Simulation summary

Task: estimate the PBEsol result for an Ti atom replacing Mo at the coincident-lattice interface between tetragonal MoSi2(110) and the Si-terminated (111) face of 3C-SiC (one solute atom per 0.71 nm², matched at 4:9 surface cells, rotated by 0.1°, SiC strained by -2% and -2.3%) (remark: not checked against measurements; an idealized interface, with no sites tried inside the SiC).
Answer: segregation energy from a substitutional site in bulk MoSi2 (negative if bound) (most stable site) -0.84 eV